Calculated properties

crystal, space group, case, functional, remark, axial ¹⁸³W hyperfine coupling b (A∥ = a + 2b) [MHz]
monoclinic HfO₂, "P2₁/c, no. 14", "complex formed by an O monovacancy and W incorporated on the Hf sublattice, charge +1, spin 1/2, on the O site with 4 Hf at a mean 2.20 Å, about C1 symmetry, nucleus: W with 6 O at 1.94 to 2.21 Å, part of the defect and with the most spin", DFT-HSE06, "transition-metal guests' couplings missed their lab check; the orbital term is left out, and may be large; the isotropic part lacks core polarization; in a test radical the isotropic part was over 25% off the all-electron value", -31.8